Computed values

Crystal	Space group	Case	Theory	Ionization potential (IP) [eV]
Mg2GeO4	Pbam	(010) surface, 9.0 Å film	HSE06 hybrid DFT	7.57
(100)-oriented MgHg4SeTe4 surface	Imm2	thickness t = 4.6 Å	MGGAC	5.59